Computed values

rev-vdW-DF2 run on HCOOH adsorbed on bare Ir(111), coverage 0.98 per nm², intact finished: shortest adsorbate–surface O–Ir distance = 2.18 angstrom